DFT-PBEsol gives the (100) surface of Y8FeGa2 [C2/m] (8.5 Å film) a near-Fermi-level density of states (DOS, window half-width ≈ 0.2 eV) of 0.866 states/eV per atom.

AM05 predicts that the (10-10) PdNiSn2 surface [P-3m1] (10.4 Å film) (remark: doubtful) has a near-Fermi-level density of states (DOS, window half-width ≈ 0.2 eV) of 0.512 states/eV per atom.

rev-vdW-DF2 gives the (001) BaPtAl2 surface [Cmcm] (14.6 Å film) a near-Fermi-level density of states (DOS, window half-width ≈ 0.2 eV) of 0.648 states/eV per atom.

vdW-DF3-opt1 gives the (100) Hf2NbCN2 surface [I4mm] (9.5 Å film) a near-Fermi-level density of states (DOS, window half-width ≈ 0.2 eV) of 0.453 states/eV per atom.

N12 predicts that the (100) Mg2LaPt2 surface [I4/mmm] (4.1 Å film) (remark: doubtful) has a near-Fermi-level density of states (DOS, window half-width ≈ 0.2 eV) of 0.582 states/eV per atom.

r²SCAN+rVV10 gives the (100) LaNi9In2 surface [P4/mbm] (12.3 Å film) a near-Fermi-level density of states (DOS, window half-width ≈ 0.2 eV) of 0.919 states/eV per atom, a spin polarization near the Fermi level of -50.25 % and a largest atomic spin magnetic moment of 0.648 Bohr magnetons.

DFT-HSE06 predicts that the (100) Nb2Ir2In surface [P4/mbm] (11.5 Å film) has a near-Fermi-level density of states (DOS, window half-width ≈ 0.2 eV) of 0.559 states/eV per atom.

HSEsol gives the (11-20) Ti2TaMo3 surface [P3m1] (6.8 Å film) a near-Fermi-level density of states (DOS, window half-width ≈ 0.2 eV) of 0.742 states/eV per atom.